First-principles data

According to AM05, orthorhombic W2MoSi6 (space group C222) has a calculated band gap of 0.00 eV.

According to GGA-PBEsol, the (010) facet of orthorhombic TaNb2C3 (space group Immm) (4.4-Å-thick slab) (remark: doubtful) has a density of states N(E) averaged over approximately EF ± 0.2 eV of 0.352 states/eV per atom.

According to LDA+U, the (110) surface of ZnCdO2 (space group P4/mmm) (6.8 Å film) (remark: doubtful: it includes the strain energy of another functional's geometry) has a surface formation energy of 0.67 J/m².

According to HSE06@PBE, the (100) facet of orthorhombic ordered Mg0.2Zn0.8S (space group Imm2) (7.6-Å-thick slab) has an ionization potential of 6.95 eV.

At the GGA-PBEsol level, GeSiO4 (space group P-421m) shows a calculated largest energy gap near the Fermi level of 2.966 eV and a calculated HOMO-LUMO gap of 2.966 eV.

According to PET-OMat-S (machine-learned potential), rhombohedral W3Cr2MoN6 (space group R3) has a ΔEf of -0.40 eV per atom.

At the LDA level, monoclinic Sc5AlN6 (space group C2/m) shows a calculated HOMO-LUMO gap of 0.075 eV.

At the GGA-PBE level, a titanium substitutional on aluminum (Ti_Al) in orthorhombic GaAlAsSb (space group Pmm2) (doped with 12.5% titanium and biaxially strained by -3% in the (001) plane (tetragonal {001})) shows a total magnetization of the cell of 0.966 Bohr magnetons and a maximum atom-resolved spin moment of 0.613 Bohr magnetons.

At the GGA-PBE level, trigonal Y2H6P3F3 (space group P321) shows a lattice parameter a of 6.725 angstrom and a c of 5.977 angstrom.

According to GGA-PBE, the (001) facet of orthorhombic Nb2CN (space group Pmmn) (6.3-Å-thick slab) has a density of states N(E) averaged over approximately EF ± 0.2 eV of 0.542 states/eV per atom.

According to GGA-PBEsol, orthorhombic ordered Mg0.5Zn0.5 (space group Amm2) has a crystal density of 4.125 g/cm³, an average nearest-neighbour interatomic distance of 2.682 angstrom, a lattice parameter a of 4.299 angstrom, a lattice parameter b of 8.456 angstrom, a c of 5.959 angstrom and an average distance between Zn and its 12 nearest neighbours of 2.935 angstrom.

According to r²SCAN, cubic ZrTi3Pd4Sn4 (space group P-43m) has an atomic volume of 20.1 Å³ per atom.

According to r²SCAN, a neutral lithium-on-indium antisite defect (Li_In) (next to 4 Ag, 3 In and 7 Li) in rhombohedral Li2AgIn2 (space group R3m) (35-atom host supercell, chemical potentials taken from the elemental phases) has a formation enthalpy of -0.21 eV.

According to MACE-MPA-0 (machine-learned potential), a cadmium substitutional on scandium (Cd_Sc) in monoclinic LuScSi2O7 (space group C2) (substitution level 1/4) has a substitution energy of 6.86 eV.

At the HSE06@PBE level, a 2D sheet of rhombohedral CdCl2 (space group R-3m) (4 monolayers) shows a conduction band minimum below the vacuum level of 4.04 eV.

At the r²SCAN level, a zinc substitutional on aluminum (Zn_Al) (next to 1 As, 1 P and 2 Sb) in monoclinic Al5GaP2As3Sb (space group Cm) (6.67% Zn doping) shows a lattice parameter a of 14.98 angstrom, a lattice parameter b of 3.949 angstrom, a c of 9.654 angstrom, a mean dopant–neighbour distance over the 4 closest atoms of 2.495 angstrom and a ΔV_atom/V_atom of -0.502 %.

At the GGA-PBEsol level, monoclinic SrHfZnCd3Sb4 (space group Pm) shows a crystal density of 7.529 g/cm³, an average nearest-neighbour interatomic distance of 2.874 angstrom, a lattice parameter a of 7.038 angstrom, a lattice parameter b of 4.971 angstrom, a c of 7.287 angstrom and a cell angle beta (conventional cell) of 91.01 deg.

At the GGA-PBE level, the (10-10) surface of W2Ni3Si (space group P63/mmc) (4.1 Å film) shows a workfunction of 4.51 eV.

According to r²SCAN, a carbon substitutional on nitrogen (C_N) in hexagonal NaBa3N (space group P63/mmc) (substitution level 1/6) has a substitution energy of 2.78 eV.

At the GGA-PBEsol level, the (110) facet of cubic AlN (space group F-43m) (9.3-Å-thick slab) shows an average nearest-neighbour interatomic distance of 1.847 angstrom, a height difference between the highest and lowest nuclei in the film of 7.721 angstrom and a closest atom–atom distance of 1.787 angstrom.

According to r²SCAN, a titanium substitutional on lutetium (Ti_Lu) in rock salt LuS (substitution level 1/16) (remark: doubtful) has a total magnetization of the cell of 1.748 Bohr magnetons and a maximum atom-resolved spin moment of 1.483 Bohr magnetons.

At the MACE-MPA-0 (machine-learned potential) level, a neutral sulfur vacancy (V_S) in cubic MnS2 (space group Pa-3) (24-atom cell, Mn-rich growth conditions) shows a formation enthalpy of 1.13 eV.

According to LAK, triclinic HfGeSi4N8 (space group P1) (remark: doubtful) has a directional harmonic mean hole mass ⟨1/mh*⟩⁻¹ of 1.536 m_0.

At the PBE+D3(BJ) level, cubic SrI2 (space group Fm-3m) shows a calculated largest energy gap near the Fermi level of 3.084 eV and a calculated HOMO-LUMO gap of 3.084 eV.

According to GGA-PBE, a 2D sheet of W2MoS6 has an ionization potential of 5.81 eV.

According to r2SCAN0, HfGeO4 (space group F-43m) has a calculated band gap of 7.29 eV.

According to GGA-PBE, the (111) facet of cubic K (space group Im-3m) (16.8-Å-thick slab) has a surface formation energy of 0.13 J/m². In experiments on K (Im-3m), the mean surface energy is 0.12 J/m².

According to HSE, tetragonal Ba2SbVO6 (space group P4/mmm) has a maximum atom-resolved spin moment of 1.377 Bohr magnetons.

According to PET-MAD-S 1.6 (machine-learned potential), Ba4Mg2In2Si3Ge (space group Fmm2) has a ΔEf of -0.49 eV per atom.

At the GGA-PBEsol level, the (110) facet of tetragonal CrTaO4 (space group I41md) (4.6-Å-thick slab) shows a surface formation energy of 1.26 J/m².

According to PBE+D3(BJ), a 2D sheet of massicot (PbO) (1 ML) has a cleavage energy of 0.39 J/m².

According to GGA-PBE, rock salt HfC has a density of states N(E) averaged over approximately EF ± 0.2 eV of 0.133 states/eV per atom.